{"formula": "clean (111) surface of iridium", "case": "surface Ir atom (bonded to 9 Ir, and to C of the adsorbate; 0.2 Å above the adsorbate-free surface's top heavy atom; one of 2 alike) beside reacted CoCp(CO)2 (split into C5H5Co (on Ir) and 2 × CO (on Ir)), surface concentration Γ = 0.98 nm⁻²", "xc": "r²SCAN+rVV10", "remark": "other products may be lower", "shortest bond length Ir-Ir [Å]": 2.71, "longest bond length Ir-Ir [Å]": 2.86, "bond length Ir-C (to the adsorbate) [Å]": 1.83}